monoclinic hafnium oxide [P2_1/c], Ti at the Hf position complexed with the O vacancy (TiHf–VO), charge 0, spin 1, on the O site with 3 Hf at a mean 2.08 Å, about C1 symmetry, nucleus: Hf with 6 O at 2.03 to 2.16 Å, 4.08 Å from the atom with the most spin / HSE06 (remark: hardly checked against measurements for such a metal; the isotropic part lacks core polarization) / ¹⁷⁷Hf A-tensor eigenvalue of smallest magnitude: 35.5 MHz / hafnium-177 hyperfine interaction tensor eigenvalue with the middle absolute value: 37.1 MHz / principal component of A(¹⁷⁷Hf) with the largest absolute value: 46.8 MHz